First-principles data

DFT-HSE06 predicts that orthorhombic Cs$_{4}$H$_{3}$Br (Pmmm) (remark: doubtful) has an effective mass of electrons of 0.62 m_0.